Calculated properties

crystal	space group	method	optical dielectric constant calculated with r2SCAN	lab value
PrSF	P4/nmm	DFT (r2SCAN)	5.33	-
orthorhombic indium(II) sulfide	Pnnm	DFT (r2SCAN)	8.48	-
thorium(IV) silicate (ThSiO4)	I4_1/amd	DFT (r2SCAN)	3.51	-
GaCa3N3	P6_3/m	DFT (r2SCAN)	5.83	-
Mg6Se5S	C2/m	DFT (r2SCAN)	5.61	-
GeSb4Se7	P-3m1	DFT (r2SCAN)	24.36	-
ordered Mg0.6Hg0.4Se	I-4m2	DFT (r2SCAN)	6.31	-
scheelite hafnium germanate	-	DFT (r2SCAN)	4.34	-
HgAg2GeTeS3	Cm	DFT (r2SCAN)	9.04	-
TiTl2O3	Pnma	DFT (r2SCAN)	5.38	-
Al8In3TmP12	P1	DFT (r2SCAN)	7.95	-
Al2Ga4O9	C2/m	DFT (r2SCAN)	3.48	-
strontium yttrium tantalate (Sr2YTaO6)	P2_1/c	DFT (r2SCAN)	4.04	-
Mg2CdZnS4	Pmn21	DFT (r2SCAN)	4.51	-
Ba2SiS4	P21/m	DFT (r2SCAN)	4.41	-
tetragonal ZrOS	P4/nmm	DFT (r2SCAN)	9.23	-
perovskite cadmium hafnate	-	DFT (r2SCAN)	4.69	-
AlZnSbS	R3m	DFT (r2SCAN)	7.85	-
CaS3O10	P21/c	DFT (r2SCAN)	2.38	-
Ga2CuAsTe2	I-4m2	DFT (r2SCAN)	12.69	-
ZnBiO3	R3	DFT (r2SCAN)	6.44	-
CsLaCdTe3	Cmcm	DFT (r2SCAN)	5.85	-
alpha-diarsenic triselenide	-	DFT (r2SCAN)	8.62	As2Se3 (phase not stated): electronic permittivity 8.8 (along c, 300 K)
CuNaTe	P4/nmm	DFT (r2SCAN)	7.50	-
orthorhombic perovskite lanthanum scandium oxide	-	DFT (r2SCAN)	4.63	-
SrNH	Pnma	DFT (r2SCAN)	4.27	-
La2Sr2O5	Cmce	DFT (r2SCAN)	4.23	-
CdAg2GeTe4	I-4	DFT (r2SCAN)	11.76	-
CdSnO3	Pnma	DFT (r2SCAN)	4.59	-
ordered Mg0.125Zn0.875Se	F-43m	DFT (r2SCAN)	6.11	-
BeCdGe2As4	I-4	DFT (r2SCAN)	13.04	-
ordered Mg0.2Zn0.8O	P3m1	DFT (r2SCAN)	3.96	-